Within r2SCAN, γ-BiB3O6 [P2_1/c, #14] (at a temperature of 300 K) is found to have a frequency below which heat is carried (50%) of 75 cm-1 and a frequency below which heat is carried (90%) of 517 cm-1. Within r2SCAN+U and HSE06, titanium vanadium oxide (TiV7O12) [P1, #1] (remark: signs depend on the cell's orientation) is found to have a piezoelectric strain coefficient (d31) of -1.0 pC/N, a piezoelectric strain coefficient (d32) of -0.9 pC/N, a piezoelectric strain coefficient (d33) of 3.0 pC/N, a piezoelectric strain coefficient (d34) of 2.9 pC/N, a piezoelectric strain coefficient (d35) of 2.7 pC/N and a piezoelectric strain coefficient (d36) of 0.7 pC/N. Within r2SCAN, ordered Mg0.5Zn0.5O [R-3m, #166] (at a temperature of 300 K) is found to have a median free path (heat carriers) of 15 nm, a median speed (heat carriers) of 4.1 km/s and a median lifetime (heat carriers) of 4.3 ps. Holes in MgAsS3 [C2/m, #12] was studied in HSE06 + SOC, where its Seebeck coefficient at 300 K (doping 1e+18 per cm³) equals 721 μV/K, its Seebeck coefficient at 300 K (doping 1e+19 per cm³) equals 522 μV/K, its Seebeck coefficient at 300 K (doping 1e+20 per cm³) equals 326 μV/K and its Seebeck coefficient at 300 K (doping 1e+21 per cm³) equals 140 μV/K.